Computed values

B3LYP gives triclinic InGa$_2$BNP$_3$ [P1, no. 1] (remark: doubtful: it includes the strain energy of another functional's geometry) an enthalpy of mixing ΔH$_{mix}$ from the Cm end members Ga$_3$BNP$_3$ and In$_3$BNP$_3$ of 35.93 meV per atom.